DFT results

The reaction Si-H + NH3 → Si-NH2 + H2 of one molecule with one Si-H bond in amorphous SiCN:H with a hydrogen content of 39 at.% (simulation cell Si36N22C28H54) (one representative scissile bond of 1.49 Å, first coordination shells: 2 H and 2 C around the attacked Si, 1 Si around the leaving H) was studied in rev-vdW-DF2 on r2SCAN+rVV10 geometries (remark: not checked against measurements; the glass is a bond-switching model; includes a lasting rearrangement of the glass), where its energy of the molecule beside the bond before it reacts (relative to the free gas and the empty glass) equals -0.23 eV.